Calculated properties

Calculations on triclinic Ca1 Cl1 F6 P1 (#2) with PBEsol yield a relaxed Ce³⁺ 5d level energy of 4.15 eV.